According to r2SCAN+rVV10, the reaction Si-C + NH3 → Si-NH2 + H-C of one molecule with one Si-C bond in amorphous hydrogenated silicon carbonitride (a-SiCN:H) containing 39 at.% hydrogen (Si36N22C28H54 model) (at one 1.85 Å bond picked as typical, with the attacked Si bonded to 1 H, 1 N and 2 C, and the leaving C to 1 H and 3 Si at angles of 106°, 110° and 116° to the bond, in the product) (remark: the glass is a bond-switching model) has a distance from the attacked Si to the leaving C of 2.88 Å, a distance from the attacked Si to the molecule's N of 1.71 Å, a distance from the molecule's N to the transferred H of 3.71 Å and a distance from the leaving C to the transferred H of 1.08 Å. At the r2SCAN+rVV10 level, the reaction Si-C + H2O → Si-OH + H-C of one molecule with one Si-C bond in Si40C44H60 model of a-SiC:H at 42 at% H (at one 1.92 Å bond picked for a low transition state, with the attacked Si bonded to 1 H and 3 C, and the leaving C to 4 Si at angles of 82°, 110° and 130° to the bond, at the transition state) (remark: the glass is a bond-switching model) shows a distance from the attacked Si to the leaving C of 2.55 Å, a distance from the attacked Si to the molecule's O of 1.81 Å, a distance from the molecule's O to the transferred H of 0.98 Å and a distance from the leaving C to the transferred H of 2.35 Å.